Simulation summary

r2SCAN gives Ti4ZnGeC2 (P-6m2) a reflection dip wavelength λ_dip of 410 nm and a R at the reflectance dip of 41 %.

r2SCAN predicts that Ca3Ni2P3 (Cmcm, no. 63) has a nearest-neighbour bond length d(Ni–P) of 2.24 Å and a nearest-neighbour bond length d(Ca–P) of 2.80 Å.